{"compound": "TiN (100), bare", "system": "reaction [C4H10O3P]* + Mo(cht)(CO)3 → [C4H10O3P]Mo(cht)(CO)2* + CO (Mo(cht)(CO)3 = tricarbonyl(cycloheptatriene)molybdenum) at a full inhibitor layer of butylphosphonic acid (bound by BuPO3H2 → PC4H10O3* + ½ H2; 5.6 per nm²), less one molecule per cell,, in-plane cell area 1.78 nm², pressure of the gas 10 Pa", "method": "transition-state theory on rev-vdW-DF2//r2SCAN+rVV10", "remark": "not checked against measurements; a higher saddle may lie on the way; a spectator ligand has slipped on or left its metal; with estimated vibrations", "log10 of the back-reaction rate constant in s⁻¹ at 250 °C": 8.9, "log10 of the reactive sticking probability at 250 °C": -39.7}
{"compound": "GaInO4Zn", "space_group": "P2/m", "system": "H at an interstitial site adjacent to substitutional N on the O site (H(i)–N(O)), Ga and Zn ordered in rows, charge 0, on the O site with 2 Ga at 1.90 Å and 2 Zn at 1.99 to 2.34 Å, atom: Zn with 4 O at 1.95 to 2.29 Å and 1 N at 2.01 Å, 2.0 Å from the defect", "method": "DFT (r2SCAN)", "ground-state q_Bader(Zn) [e]": 1.29, "change in Zn Bader charge relative to the perfect crystal [e]": -0.04}
{"compound": "H2Se on p(2×2)-O/Ir(111), 0.25 ML O in fcc hollows", "system": "associative (non-dissociative) adsorption at 0.98 nm⁻²", "method": "r2SCAN+rVV10", "surface deformation energy [eV]": 0.09, "deformation energy of the adsorbate [eV]": 0.01, "interaction energy of adsorbate and substrate frozen in their adsorbed geometries [eV]": -1.65, "nonlocal dispersion contribution to the adsorption energy [eV]": -0.31, "ΔE_ZPE on adsorption [eV]": 0.08, "harmonic wavenumber of the highest-frequency adsorbate mode [cm⁻¹]": 2299}
{"compound": "aqueous-phase Si–Ge bond scission by HF2⁻ in the Si(OSiH3)2(GeH3)-GeH3 model cluster for SiGe under native oxide", "system": "associative pathway, 3 additional explicit waters, etchant concentration 1 mol/L", "method": "ωB97M-V/SMD//B3LYP-D4", "remark": "this method missed its lab check; ωB97M-V's barriers for Ge and SiGe are far above those from measured etch rates", "gas-phase electronic contribution to the activation free energy at 25 °C [kJ/mol]": -66.3, "implicit solvation term in ΔG‡ (25 °C) [kJ/mol]": 55.4, "ZPE part of the Gibbs barrier (25 °C) [kJ/mol]": 0.1, "thermal enthalpy contribution to the Gibbs free energy of activation at 25 °C [kJ/mol]": -2.3, "−TΔ‡S (25 °C) [kJ/mol]": 62.1}
{"compound": "homogeneous gas reaction in which WCl6 and Si2H6 swap ligands to yield WHCl5 and SiH3SiH2Cl", "method": "r2SCAN-D4//ωB97X-D3(BJ)", "remark": "not checked against measurements; part of the path wasn't followed, so the barrier may be higher", "enthalpy barrier at 298 K with respect to the free reactants on the singlet potential energy surface [kJ/mol]": 98.9}
{"compound": "gaseous pyrazole", "method": "B2GP-PLYP-D3(BJ)//ωB97X-D3(BJ)", "ionisation energy (vertical) [eV]": 9.59, "adiabatic IE [eV]": 9.29}
{"compound": "gaseous GaHI2", "system": "name: hydridodiiodogallium", "method": "ωB97X-D3(BJ)", "harmonic vibrational frequency of mode 1 of 6 (ascending order) [cm⁻¹]": 70, "harmonic vibrational frequency of mode 2 of 6 (ascending order) [cm⁻¹]": 241, "harmonic vibrational frequency of mode 3 of 6 (ascending order) [cm⁻¹]": 301, "harmonic vibrational frequency of mode 4 of 6 (ascending order) [cm⁻¹]": 421, "harmonic vibrational frequency of mode 5 of 6 (ascending order) [cm⁻¹]": 605, "harmonic vibrational frequency of mode 6 of 6 (ascending order) [cm⁻¹]": 2060}
{"compound": "β-Si3N4(0001) covered with NH2 (6.0 nm⁻²) and NH (6.0 nm⁻²)", "system": "band of the N-H stretch of weakly hydrogen-bonded NH bonded to two Si (mixed with the antisymmetric N-H stretch of NH2 bonded to Hf and Si; one mode per cell) at the reacting site after the step N-H* + Hf(NMe2)4 → N-Hf(NMe2)3* + HNMe2, 1.5 nm² surface cell", "method": "DFT-PBEsol", "remark": "the product may have lower forms", "average length of the stretching bonds [Å]": 1.024}
{"compound": "interface of fcc Rh and C11b MoSi2 with Rh(111) ∥ MoSi2(110)", "system": "stacking listed from the bottom, 3:1 coincidence supercell, up to 1.6% strain, close-packed rows aligned", "method": "DFT (r2SCAN)", "remark": "an idealized interface", "interface interlayer spacing, Rh below, MoSi2 above [Å]": 2.13, "minimum Rh-Si interatomic distance, lower Rh to upper MoSi2 [Å]": 2.34, "minimum Rh-Mo interatomic distance, lower Rh to upper MoSi2 [Å]": 2.65}
{"compound": "amorphous phase of In-Ga-Zn-O with 5:1:3 cation stoichiometry", "system": "O atom (bonded to 2 In and 2 Zn at 1.91 to 2.50 Å), quenched, defect-free, sample ID 4", "method": "LAK on r2SCAN geometries", "remark": "such values missed their lab check; a learned potential made the glass", "¹⁷O quadrupole coupling C_Q (eQV_zz/h) [MHz]": -2.62}
{"compound": "hydroxylated β-Ga2O3(010) (5.8 terminal OH/nm², 5.8 bridging OH/nm²)", "system": "surface O atom (bonded to 3 Ga; 1.9 Å below the surface's top heavy atom; one of 4 alike)", "method": "PBEsol ΔSCF on r2SCAN+rVV10 geometries", "remark": "its lab check passed, but had no case like this", "O 1s ionization potential (IP, relative to vacuum, aligned to one experimental line) [eV]": 535.73, "O 1s BE shift from the substrate signal [eV]": -0.04}
{"compound": "adsorbate-free Ru(0001)", "system": "C atom (in C14H16Ru; bonded to H, 2 C and Ru, and to Ru of the surface) of reacted Ru(EtCp)2 (split into C14H16Ru (on Ru) and 2 × H (on Ru)), at a coverage of 0.99/nm²", "method": "r2SCAN ΔSCF on r2SCAN+rVV10 geometries", "remark": "not checked against measurements; other products may be lower", "C 1s core-level shift (CLS), vacuum-aligned by adding the adsorbate-free surface's work function, referenced to C bonded to H, 2 C and Ru in an isolated Ru(EtCp)2 molecule (heavy-neighbour distances 1.43, 1.43 and 2.18 Å) [eV]": -0.28, "initial-state part of the C 1s shift (relative to C bonded to H, 2 C and Ru in gaseous Ru(EtCp)2, 1.43, 1.43 and 2.18 Å from its heavy neighbours, after adding the adsorbate-free surface's work function) [eV]": 2.10, "final-state (screening) part of the C 1s shift (relative to C bonded to H, 2 C and Ru in gaseous Ru(EtCp)2, 1.43, 1.43 and 2.18 Å from its heavy neighbours, after adding the adsorbate-free surface's work function) [eV]": -2.38}
{"compound": "wurtzite AlN with In on 16.7% of the cation sites, with the dopants filling adjacent basal planes in turn", "system": "stress-free, Al40In8N48 cell", "method": "r2SCAN+rVV10", "density ρ [g/cm3]": 4.141, "effective polar phonon frequency (⊥ c) [cm⁻¹]": 619, "effective polar optical phonon frequency parallel to the c axis [cm⁻¹]": 604}
{"compound": "multilayer WS2 (layers: 5, stacking: AbA BaB AcA BaB AbA)", "system": "stacking sequence read from the bottom up, capital letters denote anions", "method": "DFT (LDA)", "remark": "not checked against measurements", "lattice constant (fixed at the monolayer value) [Å]": 3.131, "potential step (top vacuum minus bottom vacuum) [mV]": 0.0, "2D polarization P_z (+z upward, normal to the layers) [pC/m]": 0.000}
{"compound": "one Cl atom replacing one O atom in amorphous In-Ga-Zn oxide (In:Ga:Zn atomic ratio 1:2:1)", "system": "parent site O, CN = 3: Ga (1.86 Å), In (2.06 Å), In (2.16 Å)", "method": "HISS", "remark": "a learned potential made the glass; not checked against measurements; one site in one model; may include the glass's own relaxation; the ion has left its site, so it's more like an interstitial near a neutral vacancy", "transition level (-/+) below E_c [eV]": 0.04}
{"compound": "hydroxyl-covered monoclinic ZrO2(-111) with a bridging OH density of 4.5 × 10¹⁴ cm⁻²", "system": "surface O atom (bonded to H and Zr, and to C of the adsorbate; 0.7 Å above the adsorbate-free surface's top heavy atom) beside intact adsorbed acetylacetone (enol), at a coverage of 0.75/nm²", "method": "PBEsol ΔSCF on r2SCAN+rVV10 geometries", "remark": "its lab check passed, but had no case like this; at best metastable, as a reacted form is lower; a bond of the surface opens", "O 1s binding energy (referenced to the vacuum level of the adsorbate-free surface, calibrated to one measured line) [eV]": 537.40, "O 1s BE shift from the substrate signal [eV]": 2.57}
{"compound": "ordered Hf0.5Zr0.5O2", "space_group": "Pc", "system": "O-site vacancy adjacent to substitutional C on the O site (V(O)–C(O)), alloy with ordered site occupancies, energetically preferred defect structure taken separately for each charge", "method": "DD-r2SCAN", "remark": "not checked against measurements", "relaxation volume in charge state -2 with the Fermi level at the valence band maximum [Å^3]": 6.2, "relaxation volume in charge state -2 with the Fermi level at the conduction band minimum [Å^3]": 1.9, "change in formation energy per unit tensile biaxial strain in the (001) plane for charge state -2 with the Fermi level at the valence band maximum [meV/%]": -148, "∂E_form/∂ε for [100] uniaxial loading with free lateral relaxation, tensile strain positive, charge -2, Fermi energy at the VBM [meV/%]": 9}
{"compound": "N in place of one W atom 4.6 Å below the W(100) surface", "system": "N relaxes off the site", "method": "RPBE on rescaled rev-vdW-DF2 geometries", "remark": "the same calculation in rev-vdW-DF2 missed its lab check on pure metals", "N-on-W defect formation energy E_f (chemical potentials: gas-phase NH3 − 3/2 H2 for N, elemental solid for W) [eV]": 3.29}
{"compound": "Si-O cleavage by H3PO4(aq) in Si(SiH3)3-OH (cluster model of Si)", "system": "direct mechanism with no adduct intermediate, 3 additional explicit waters, etchant concentration 1 mol/L", "method": "ωB97M-V/SMD//B3LYP-D4", "remark": "this method missed its lab check; the change with temperature is unreliable", "free energy of activation ΔG_act (80 °C, max. rise from reactants or any prior minimum) [kJ/mol]": 68.2, "per-bond log10 TST rate (rate in s⁻¹) for 1 M etchant at T = 80 °C": 2.8, "free energy of activation ΔG_act (160 °C, max. rise from reactants or any prior minimum) [kJ/mol]": 83.8, "per-bond log10 TST rate (rate in s⁻¹) for 1 M etchant at T = 160 °C": 2.8}
{"compound": "AlN(0001) with NH2 and NH3 coadsorbed in a 3:1 ratio and occupying all top-layer Al sites", "system": "band of the antisymmetric N-H stretch of hydrogen-bonded NH3 bonded to Al (3 modes per cell), 1.0 nm² surface cell", "method": "rev-vdW-DF2", "remark": "the slab has an unscreened polarization field", "average length of the stretching bonds [Å]": 1.036}
{"compound": "aq. reaction producing H2O + GeH2(OH)(GeH3) from H2O2 + GeH3(GeH3)", "system": "undissociated solutes at 1 mol L⁻¹ in pure water, no explicit solvent molecules", "method": "ωB97M-V/SMD//B3LYP-D4", "remark": "checked against only a few measurements", "reaction Gibbs energy Δ_rG at 25 °C [kJ/mol]": -353.4, "electronic energy of reaction [kJ/mol]": -370.2}
{"compound": "P solute at the Σ3 (111)[1-10] STGB in fcc Cu", "system": "Γ = 1/0.66 atoms/nm²", "method": "RPBE", "remark": "only its sign in r2SCAN was checked against measurements", "Rice-Wang strengthening energy per solute atom (positive = strengthening, negative = embrittling), solute in its most stable site on either fracture surface [eV]": -0.80}
{"compound": "Hf(NEtMe)4 adsorbed on Si(100)-(2×1), with one OH and one H on each dimer, and every OH on the same side of the row", "system": "coverage 0.42 per nm², reacted: HfC12H33N4 (with H from the surface, on O)", "method": "r2SCAN+rVV10", "remark": "not checked against measurements; other products may be lower", "adsorption energy of the reacted state relative to the gas-phase molecule (negative if exothermic) [eV]": -2.50}
{"compound": "amorphous HfO2 with 6.7 OH per 100 Å² of surface", "system": "reaction O-H* + Hf(OtBu)4 → O-Hf(OtBu)3* + tBuOH (Hf(OtBu)4 = tetrakis(tert-butoxo)hafnium) at a full inhibitor layer of aniline (bound by aniline + OH* → C6H6N* + H2O; 4.2 per nm²), less one molecule per cell,, surface cell area 1.19 nm²", "method": "rev-vdW-DF2//r2SCAN+rVV10", "remark": "not checked against measurements; a surface atom is drawn up, over an unknown barrier; one patch of a glass that a learned potential made", "E(adsorbed products) − E(separated reactants) [eV]": 0.43, "ΔE_r for non-interacting reactants going to non-interacting products [eV]": 0.87}
{"compound": "wurtzite GaN alloyed with Zn and Zr at 4.17% and 4.17% of the cation sites, respectively", "system": "unstressed, disorder represented by a single Ga44Zn2Zr2N48 quasirandom cell", "method": "DFT (LDA)", "remark": "not checked against measurements", "basal-plane static dielectric constant at fixed strain": 10.14, "static dielectric constant along c at fixed strain": 11.44}
{"compound": "gas-phase reaction TeH(NiPr2) → TeH + NiPr2", "method": "a collision-limit estimate on PBE0-D3(BJ)", "remark": "not checked against measurements; spin-orbit coupling is treated only roughly", "log10 of the upper-bound first-order rate constant (s⁻¹) in the high-pressure limit at 200 °C": 1.2, "log10 of the upper-bound first-order rate constant (s⁻¹) in the high-pressure limit at 300 °C": 4.1, "log10 of the upper-bound first-order rate constant (s⁻¹) in the high-pressure limit at 400 °C": 6.2}
{"compound": "[Si(OH)3(SiH2BH3)]⁻ + HF → [SiH3(BH3)]⁻ + SiF(OH)3 (in water)", "system": "undissociated solutes at 1 mol L⁻¹ in pure water, no explicit solvent molecules", "method": "r2SCAN-D4/SMD//B3LYP-D4", "remark": "ωB97M-V favors borates' fluorination far too much, to judge by measurements; the continuum hydrates HF too weakly; continuum solvation is poor at so high a charge", "reaction Gibbs energy Δ_rG at 25 °C [kJ/mol]": -157.5}
{"compound": "alpha-Al2O3", "space_group": "R-3c", "system": "W on Al's site, neutral, 3 unpaired electrons", "method": "DFT (r2SCAN)", "on-site IFC of W (softest axis) [eV/Å²]": 32.5, "middle eigenvalue of the on-site force-constant matrix of W [eV/Å²]": 39.0, "maximum principal value of the onsite force-constant tensor Φ_ii of the tungsten atom [eV/Å²]": 39.0}
{"compound": "diffusion of the Co self-interstitial along the Σ3 (112)[1-10] symmetric tilt grain boundary in fluorite CoSi2", "method": "RPBE", "remark": "not checked against measurements; not relaxed in its magnetic state", "energy of the defect at the boundary minus that of the same defect in bulk CoSi2 [eV]": -0.30}
{"compound": "water attack in the aqueous phase that breaks the Si–Si bond of SiF2-Si on a (100)-type edge of a ten-atom silicon cage passivated with hydrogen", "system": "associative route in pure H₂O, 3 explicit waters in addition to the reactants", "method": "ωB97M-V/SMD//B3LYP-D4", "remark": "this method missed its lab check", "electronic energy of the product complex relative to the isolated reactants [kJ/mol]": -123.0}
{"compound": "gaseous ZnEt(NiPr2)", "system": "name: (diisopropylamido)(ethyl)zinc", "method": "ωB97X-D3(BJ)", "zinc–carbon distance (centre to ligand) [Å]": 1.942, "distance between Zn and N [Å]": 1.827, "angle C-Zn-N [degrees]": 178}
{"compound": "gas-phase reaction Ir(allyl)(C2H4)2 → Ir(C2H4)2 + allyl", "method": "a collision-limit estimate on CCSD(T)//PBE0-D3(BJ)", "remark": "not checked against measurements; the program warned about an electronic state", "log10 of the upper-bound first-order rate constant (s⁻¹) in the high-pressure limit at 200 °C": -11.3, "log10 of the upper-bound first-order rate constant (s⁻¹) in the high-pressure limit at 300 °C": -5.9, "log10 of the upper-bound first-order rate constant (s⁻¹) in the high-pressure limit at 400 °C": -2.1}